[r2SCAN+rVV10] KInCr2O8 [R-3]: splitting between the lowest and next conduction bands at the conduction band minimum = 0.36 eV, minimum splitting between the top two valence bands near the VBM = 0.00 eV, mh* along the lightest direction = 6.36 m0, hole effective mass in the heaviest direction = 7.87 m0, abs(Ev↑ − Ev↓) = 0.00 eV, VB1–VB2 splitting at the VBM = 0.13 eV
[r2SCAN+rVV10] monoclinic WBiSbO6 [No. 5]: splitting between the lowest and next conduction bands at the conduction band minimum = 1.07 eV, minimum splitting between the top two valence bands near the VBM = 0.24 eV, mh* along the lightest direction = 1.66 m0, hole effective mass in the heaviest direction = 5.80 m0, abs(Ev↑ − Ev↓) = 0.00 eV, VB1–VB2 splitting at the VBM = 0.64 eV
[r2SCAN+rVV10] CdBe2S3 [Fdd2]: splitting between the lowest and next conduction bands at the conduction band minimum = 0.26 eV, minimum splitting between the top two valence bands near the VBM = 0.00 eV, mh* along the lightest direction = 0.49 m0, hole effective mass in the heaviest direction = 4.97 m0, abs(Ev↑ − Ev↓) = 0.00 eV, VB1–VB2 splitting at the VBM = 0.05 eV
[r²SCAN] PbNd2Si2S8 [Cc]: splitting between the lowest and next conduction bands at the conduction band minimum = 0.26 eV, minimum splitting between the top two valence bands near the VBM = 0.09 eV, mh* along the lightest direction = 1.13 m0, hole effective mass in the heaviest direction = 6.09 m0, abs(Ev↑ − Ev↓) = 0.00 eV, VB1–VB2 splitting at the VBM = 0.26 eV
[r2SCAN+rVV10] alpha-CsSO2F [Pnma]: splitting between the lowest and next conduction bands at the conduction band minimum = 0.23 eV, minimum splitting between the top two valence bands near the VBM = 0.00 eV, mh* along the lightest direction = 6.64 m0, hole effective mass in the heaviest direction = 10.18 m0, abs(Ev↑ − Ev↓) = 0.00 eV, VB1–VB2 splitting at the VBM = 0.34 eV
[r²SCAN] monoclinic Hg(SCN)2 (mercuric thiocyanate) [No. 12]: splitting between the lowest and next conduction bands at the conduction band minimum = 1.97 eV, minimum splitting between the top two valence bands near the VBM = 0.06 eV, mh* along the lightest direction = 0.94 m0, hole effective mass in the heaviest direction = 7.81 m0, abs(Ev↑ − Ev↓) = 0.00 eV, VB1–VB2 splitting at the VBM = 0.27 eV
[r²SCAN] tetragonal GaCu2BSe4 [No. 82]: splitting between the lowest and next conduction bands at the conduction band minimum = 0.73 eV, minimum splitting between the top two valence bands near the VBM = 0.06 eV, mh* along the lightest direction = 0.68 m0, hole effective mass in the heaviest direction = 0.89 m0, abs(Ev↑ − Ev↓) = 0.00 eV, VB1–VB2 splitting at the VBM = 0.12 eV
[a calculation of effective masses (r2SCAN on HSE06's structure, without spin-orbit coupling)] orthorhombic Sr2CeO4 (distrontium cerate) [No. 55]: splitting between the lowest and next conduction bands at the conduction band minimum = 0.00 eV, minimum splitting between the top two valence bands near the VBM = 0.01 eV, mh* along the lightest direction = 3.73 m0, hole effective mass in the heaviest direction = 4.39 m0, abs(Ev↑ − Ev↓) = 0.00 eV, VB1–VB2 splitting at the VBM = 0.11 eV
[r²SCAN] TlTbSe2 [R-3m]: splitting between the lowest and next conduction bands at the conduction band minimum = 0.20 eV, minimum splitting between the top two valence bands near the VBM = 0.99 eV, mh* along the lightest direction = 0.17 m0, hole effective mass in the heaviest direction = 0.44 m0, abs(Ev↑ − Ev↓) = 0.00 eV, VB1–VB2 splitting at the VBM = 1.09 eV
[r2SCAN+rVV10] tetragonal LiBS2 (lithium metathioborate) [No. 122]: splitting between the lowest and next conduction bands at the conduction band minimum = 2.65 eV, minimum splitting between the top two valence bands near the VBM = 0.68 eV, mh* along the lightest direction = 0.42 m0, hole effective mass in the heaviest direction = 0.63 m0, abs(Ev↑ − Ev↓) = 0.00 eV, VB1–VB2 splitting at the VBM = 0.74 eV
[r2SCAN+rVV10] double perovskite Ba2ScTaO6 [Fm-3m]: splitting between the lowest and next conduction bands at the conduction band minimum = 0.00 eV, minimum splitting between the top two valence bands near the VBM = 0.00 eV, mh* along the lightest direction = 2.07 m0, hole effective mass in the heaviest direction = 2.07 m0, abs(Ev↑ − Ev↓) = 0.00 eV, VB1–VB2 splitting at the VBM = 0.00 eV
[r²SCAN] orthorhombic Zn2CdO3 [No. 36]: splitting between the lowest and next conduction bands at the conduction band minimum = 4.41 eV, minimum splitting between the top two valence bands near the VBM = 0.00 eV, mh* along the lightest direction = 1.50 m0, hole effective mass in the heaviest direction = 2.68 m0, abs(Ev↑ − Ev↓) = 0.00 eV, VB1–VB2 splitting at the VBM = 0.01 eV
[r2SCAN+rVV10] monoclinic SnGa4O8 [No. 12]: splitting between the lowest and next conduction bands at the conduction band minimum = 3.09 eV, minimum splitting between the top two valence bands near the VBM = 0.15 eV, mh* along the lightest direction = 2.51 m0, hole effective mass in the heaviest direction = 13.06 m0, abs(Ev↑ − Ev↓) = 0.00 eV, VB1–VB2 splitting at the VBM = 0.54 eV
[r²SCAN] cubic PaNaO3 [No. 221]: splitting between the lowest and next conduction bands at the conduction band minimum = 0.47 eV, minimum splitting between the top two valence bands near the VBM = 0.00 eV, mh* along the lightest direction = 0.73 m0, hole effective mass in the heaviest direction = 0.73 m0, abs(Ev↑ − Ev↓) = 0.00 eV, VB1–VB2 splitting at the VBM = 0.00 eV
[r²SCAN] monoclinic Cu2ZnSiS4 (copper zinc silicon sulfide) [No. 7]: splitting between the lowest and next conduction bands at the conduction band minimum = 0.52 eV, minimum splitting between the top two valence bands near the VBM = 0.01 eV, mh* along the lightest direction = 1.12 m0, hole effective mass in the heaviest direction = 2.07 m0, abs(Ev↑ − Ev↓) = 0.00 eV, VB1–VB2 splitting at the VBM = 0.04 eV
[r²SCAN] orthorhombic ZnCu2SiTe2S2 [No. 42]: splitting between the lowest and next conduction bands at the conduction band minimum = 1.74 eV, minimum splitting between the top two valence bands near the VBM = 0.74 eV, mh* along the lightest direction = 0.21 m0, hole effective mass in the heaviest direction = 3.11 m0, abs(Ev↑ − Ev↓) = 0.00 eV, VB1–VB2 splitting at the VBM = 0.82 eV
[r²SCAN] rhombohedral AlSe (aluminum monoselenide) [No. 160]: splitting between the lowest and next conduction bands at the conduction band minimum = 1.38 eV, minimum splitting between the top two valence bands near the VBM = 1.26 eV, mh* along the lightest direction = 0.27 m0, hole effective mass in the heaviest direction = 4.17 m0, abs(Ev↑ − Ev↓) = 0.00 eV, VB1–VB2 splitting at the VBM = 1.40 eV
[r²SCAN] monoclinic LaKSiS4 [No. 4]: splitting between the lowest and next conduction bands at the conduction band minimum = 0.43 eV, minimum splitting between the top two valence bands near the VBM = 0.11 eV, mh* along the lightest direction = 0.36 m0, abs(Ev↑ − Ev↓) = 0.00 eV, VB1–VB2 splitting at the VBM = 0.26 eV
[r²SCAN] monoclinic Sr2SiS4 [No. 11]: splitting between the lowest and next conduction bands at the conduction band minimum = 0.46 eV, minimum splitting between the top two valence bands near the VBM = 0.09 eV, mh* along the lightest direction = 0.57 m0, hole effective mass in the heaviest direction = 23.3 m0, abs(Ev↑ − Ev↓) = 0.00 eV, VB1–VB2 splitting at the VBM = 0.21 eV
[r2SCAN+rVV10] tetragonal Li2TiSiO5 (lithium titanium silicate) [No. 129]: splitting between the lowest and next conduction bands at the conduction band minimum = 0.00 eV, minimum splitting between the top two valence bands near the VBM = 0.63 eV, mh* along the lightest direction = 1.30 m0, hole effective mass in the heaviest direction = 2.90 m0, abs(Ev↑ − Ev↓) = 0.00 eV, VB1–VB2 splitting at the VBM = 0.83 eV
[r²SCAN] MgTe2O5 [Pbcn]: splitting between the lowest and next conduction bands at the conduction band minimum = 0.60 eV, minimum splitting between the top two valence bands near the VBM = 0.31 eV, mh* along the lightest direction = 0.35 m0, hole effective mass in the heaviest direction = 1.53 m0, abs(Ev↑ − Ev↓) = 0.00 eV, VB1–VB2 splitting at the VBM = 0.53 eV
[r2SCAN+rVV10] Tl2PbCr2O8 [R-3m]: splitting between the lowest and next conduction bands at the conduction band minimum = 0.00 eV, minimum splitting between the top two valence bands near the VBM = 0.33 eV, mh* along the lightest direction = 1.45 m0, hole effective mass in the heaviest direction = 5.59 m0, abs(Ev↑ − Ev↓) = 0.00 eV, VB1–VB2 splitting at the VBM = 0.92 eV
[r2SCAN+rVV10] tetragonal CdMgPbO4 [No. 91]: splitting between the lowest and next conduction bands at the conduction band minimum = 2.10 eV, minimum splitting between the top two valence bands near the VBM = 0.03 eV, mh* along the lightest direction = 1.52 m0, hole effective mass in the heaviest direction = 4.64 m0, abs(Ev↑ − Ev↓) = 0.00 eV, VB1–VB2 splitting at the VBM = 0.26 eV
[r2SCAN+rVV10] tetragonal CoCu2Sr2O2Se2 [No. 139]: splitting between the lowest and next conduction bands at the conduction band minimum = 0.11 eV, minimum splitting between the top two valence bands near the VBM = 0.00 eV, mh* along the lightest direction = 1.44 m0, hole effective mass in the heaviest direction = 4.96 m0, abs(Ev↑ − Ev↓) = 0.00 eV, VB1–VB2 splitting at the VBM = 0.00 eV